* gaseous PtI2, name: platinum diiodide: G0W0@ωB97X-D3(BJ)//ωB97X-D3(BJ) (remark: not checked against measurements) ionisation energy of occupied level 1, counted from the highest, degenerate levels grouped 9.5 eV, ionisation energy of occupied level 2, counted from the highest, degenerate levels grouped 9.8 eV, ionisation energy of occupied level 3, counted from the highest, degenerate levels grouped 9.8 eV, ionisation energy of occupied level 4, counted from the highest, degenerate levels grouped 9.9 eV, ionisation energy of occupied level 5, counted from the highest, degenerate levels grouped 10.1 eV, ionisation energy of occupied level 6, counted from the highest, degenerate levels grouped 10.7 eV
* amorphous Ga-Zn oxide (Ga:Zn = 1:2), O atom (bonded to 4 Zn; 3.11 Å from the defect) at interstitial H (charge -1; as a hydroxyl; nearest metals Zn at 2.2 Å, Zn at 2.4 Å, Zn at 2.5 Å, Zn at 2.6 Å and Zn at 2.7 Å): LAK on r2SCAN geometries (remark: such values missed their lab check; a learned potential made the glass; metals trap two of the electrons, and in HSE06 such forms are almost never as stable as charge +1; includes a lasting rearrangement of the glass) ¹⁷O quadrupole coupling constant (C_Q) -1.43 MHz